DFT results

With r2SCAN+rVV10, we obtain for a free-standing (101) slab of tetragonal (P42/nmc) HfO₂ with 10 cation layers (indices based on a 3.6 × 3.6 × 5.2 Å unit cell, bare surfaces) (remark: not checked against measurements) a surface stress f along the 7.13 Å cell axis (f > 0 for tension) of 6.06 N/m, a surface stress perpendicular to the 7.13 Å cell edge (tensile positive) of 5.34 N/m and an unsigned shear surface stress along the cell's 7.13 Å side of 0.06 N/m.
With HSE06, we obtain for substitutional C on the O site in alpha-quartz SiO₂ (charge +1, spin 1/2, about C1 symmetry, nucleus: O with 2 Si at 1.61 Å, 2.84 Å from the atom with the most spin) (remark: this charge is never the stable one) a smallest-magnitude principal value of the ¹⁷O hyperfine tensor of -5.67 MHz, a principal component of A(¹⁷O) with the second-largest magnitude of -5.78 MHz, a ¹⁷O principal hyperfine coupling constant (largest in magnitude) of -17.1 MHz and a core correction A1c to the ¹⁷O Fermi-contact hyperfine coupling of 2.78 MHz.